When a (001) slab of monoclinic RhVO4 (rhodium vanadate) (space group #4) is calculated with r2SCAN+U, the adsorption energy of H2O on a metal or metalloid ion is -1.77 eV, the adsorption energy of NH3 on a metal or metalloid ion is -2.35 eV and the adsorption energy of H2O on a metal or metalloid ion less that of NH3 is 0.58 eV.
We ran r2SCAN+U on alpha-manganese dioxide (110) (on: cation) (remark: with the H2O split) and found that its adsorption energy of H2O on a metal or metalloid ion is -1.15 eV and its adsorption energy of H2O on a metal or metalloid ion less that of NH3 is 0.46 eV.
We ran r2SCAN on monoclinic K2Ba6CuTa3Nb6O30 (001) (space group #10) and found that its adsorption energy of H2O on a metal or metalloid ion is -0.98 eV, its adsorption energy of NH3 on a metal or metalloid ion is -1.22 eV and its adsorption energy of H2O on a metal or metalloid ion less that of NH3 is 0.25 eV.
We ran r2SCAN+U on the (10-14) surface of Fe7CrMo12O48 (space group R3) (on: cation) and found that its adsorption energy of H2O on a metal or metalloid ion is -1.22 eV, its adsorption energy of NH3 on a metal or metalloid ion is -1.72 eV and its adsorption energy of H2O on a metal or metalloid ion less that of NH3 is 0.50 eV.
When monoclinic MgFeGe2O6 (110) (space group #15) is calculated with r2SCAN+U (remark: with the H2O split), the adsorption energy of H2O on a metal or metalloid ion is -1.16 eV and the adsorption energy of CO on a metal or metalloid ion less that of H2O is 0.54 eV.
We ran r2SCAN on triclinic Na5CuHf3Te3O18 (001) (space group #2) (on: cation) and found that its adsorption energy of H2O on a metal or metalloid ion is -0.63 eV, its adsorption energy of NH3 on a metal or metalloid ion is -0.70 eV and its adsorption energy of H2O on a metal or metalloid ion less that of NH3 is 0.08 eV.
When monoclinic LuWO4 (010) (space group #13) is calculated with r2SCAN+U (remark: with the H2O split), the adsorption energy of H2O on a metal or metalloid ion is -1.23 eV and the adsorption energy of H2O on a metal or metalloid ion less that of NH3 is -0.11 eV.
We ran r2SCAN+U on double perovskite strontium nickel molybdate (101) (space group #87) (remark: with the H2O split) and found that its adsorption energy of H2O on a metal or metalloid ion is -1.81 eV and its adsorption energy of CO on a metal or metalloid ion less that of H2O is 1.16 eV.
We ran r2SCAN+U on rhombohedral VMoO3 (01-12) (space group #148) (on: cation) and found that its adsorption energy of H2O on a metal or metalloid ion is -1.38 eV, its adsorption energy of NH3 on a metal or metalloid ion is -1.56 eV and its adsorption energy of H2O on a metal or metalloid ion less that of NH3 is 0.17 eV.
When the (201) surface of WO3 (space group P212121) (on: cation) is calculated with r2SCAN+U, the adsorption energy of H2O on a metal or metalloid ion is -1.31 eV, the adsorption energy of NH3 on a metal or metalloid ion is -1.71 eV and the adsorption energy of H2O on a metal or metalloid ion less that of NH3 is 0.39 eV.
We ran r2SCAN on triclinic Hf7SnV8W4O48 (010) (space group #1) (on: cation) and found that its adsorption energy of H2O on a metal or metalloid ion is -1.21 eV.
We ran r2SCAN on rhombohedral CaAgSnSbO6 (0001) (space group #148) (on: cation) and found that its adsorption energy of H2O on a metal or metalloid ion is -0.64 eV, its adsorption energy of NH3 on a metal or metalloid ion is -0.86 eV and its adsorption energy of H2O on a metal or metalloid ion less that of NH3 is 0.22 eV.
We ran r2SCAN on a (011) slab of orthorhombic GaVO4 (gallium vanadate) (space group #20) (on: cation) and found that its adsorption energy of H2O on a metal or metalloid ion is -1.63 eV, its adsorption energy of NH3 on a metal or metalloid ion is -2.16 eV and its adsorption energy of H2O on a metal or metalloid ion less that of NH3 is 0.53 eV.
When monoclinic Ti11SiO24 (11-2) (space group #5) (on: cation) is calculated with r2SCAN+U, the adsorption energy of H2O on a metal or metalloid ion is -1.08 eV, the adsorption energy of NH3 on a metal or metalloid ion is -1.30 eV and the adsorption energy of H2O on a metal or metalloid ion less that of NH3 is 0.22 eV.
When triclinic Ca2Ti5O9 (2-10) (space group #1) (on: cation) is calculated with r2SCAN+U (remark: with the H2O split), the adsorption energy of H2O on a metal or metalloid ion is -1.66 eV.
When the (001) surface of ZrGeO4 (space group I41/a) (on: cation) is calculated with r2SCAN, the adsorption energy of H2O on a metal or metalloid ion is -1.05 eV, the adsorption energy of NH3 on a metal or metalloid ion is -0.98 eV and the adsorption energy of H2O on a metal or metalloid ion less that of NH3 is -0.07 eV.